DFT results

Task: estimate the PBEsol, at the ground state's structure result for Gd2OSe2 [Pnma, orthorhombic].
Answer: Ce(III) 5d level depth below E_C (est.) 0.08 eV

Task: estimate the r2SCAN+U, at the ground state's structure result for CaGdTh(PO4)3 [P1, triclinic].
Answer: Ce(III) 5d level depth below E_C (est.) 0.04 eV

Q: What does r2SCAN+U, at the ground state's structure give for Ca2AlO3Cl [P4/nmm, tetragonal]?
A: The Ce(III) 5d level depth below E_C (est.) is 0.81 eV.

Task: estimate the PBEsol, at the ground state's structure result for Sr2Y2Hf2O9 [P-3c1, trigonal].
Answer: Ce(III) 5d level depth below E_C (est.) 0.72 eV

Q: What does r2SCAN+U, at the ground state's structure give for Cs2NaGdBr6 [Fm-3m, cubic]?
A: The Ce(III) 5d level depth below E_C (est.) is 0.78 eV.

Task: estimate the r2SCAN+U, at the ground state's structure result for KNa2GdBr6 [P21, monoclinic].
Answer: Ce(III) 5d level depth below E_C (est.) 0.89 eV

Task: estimate the r2SCAN+U, at the ground state's structure result for α-calcium zinc phosphate.
Answer: Ce(III) 5d level depth below E_C (est.) 0.15 eV

Q: What does r2SCAN+U, at the ground state's structure give for Ba2Nb2O7 [C2/m, monoclinic]?
A: The Ce(III) 5d level depth below E_C (est.) is 0.33 eV.

Task: estimate the r2SCAN+U, at the ground state's structure result for SrGaAlS4 [P4/nbm, tetragonal].
Answer: Ce(III) 5d level depth below E_C (est.) 0.68 eV

Q: What does r2SCAN+U, at the ground state's structure give for Gd2SiO5 [P21/c]?
A: The Ce(III) 5d level depth below E_C (est.) is 0.59 eV.

Task: estimate the r2SCAN+U, at the ground state's structure result for double perovskite Sr2YSbO6.
Answer: Ce(III) 5d level depth below E_C (est.) 0.07 eV

Q: What does r2SCAN+U, at the ground state's structure give for LaAl3O6 [C2/c, monoclinic]?
A: The Ce(III) 5d level depth below E_C (est.) is -0.05 eV.

Task: estimate the PBEsol, at the ground state's structure result for Lu2ZrO5 [Cmcm, orthorhombic].
Answer: Ce(III) 5d level depth below E_C (est.) 0.17 eV

Task: estimate the r2SCAN+U, at the ground state's structure result for LiYI4 [P2/m, monoclinic].
Answer: Ce(III) 5d level depth below E_C (est.) 0.55 eV

Q: What does r2SCAN+U, at the ground state's structure give for strontium hydride chloride (SrHCl) [P4/nmm, tetragonal]?
A: The Ce(III) 5d level depth below E_C (est.) is 0.83 eV.

Task: estimate the r2SCAN+U, at the ground state's structure result for NaCaLuF6 [Imm2].
Answer: Ce(III) 5d level depth below E_C (est.) 1.57 eV

Q: What does PBEsol, at the ground state's structure give for NaYSe2 [R-3m, rhombohedral]?
A: The Ce(III) 5d level depth below E_C (est.) is 0.20 eV.

Q: What does r2SCAN+U, at the ground state's structure give for Sr3Ta2O8 [C2/c, monoclinic]?
A: The Ce(III) 5d level depth below E_C (est.) is 0.60 eV.

Task: estimate the r2SCAN+U, at the ground state's structure result for SrLa2SnO6 [R-3].
Answer: Ce(III) 5d level depth below E_C (est.) 0.15 eV

Q: What does r2SCAN+U, at the ground state's structure give for Ba3Sc(CO3)F7 [Cmcm]?
A: The Ce(III) 5d level depth below E_C (est.) is 1.13 eV.

Task: estimate the r2SCAN+U, at the ground state's structure result for LaZn2PN4 [I-42m, tetragonal].
Answer: Ce(III) 5d level depth below E_C (est.) -0.28 eV

Task: estimate the r2SCAN+U, at the ground state's structure result for LiSrMgGaS4 [I-4, tetragonal].
Answer: Ce(III) 5d level depth below E_C (est.) 1.09 eV

Task: estimate the PBEsol, at the ground state's structure result for sodium lutetium sulfide (NaLuS2) [R-3m, rhombohedral].
Answer: Ce(III) 5d level depth below E_C (est.) 0.35 eV

Task: estimate the r2SCAN+U, at the ground state's structure result for Ba2LaSbO6 [R-3, rhombohedral].
Answer: Ce(III) 5d level depth below E_C (est.) 0.09 eV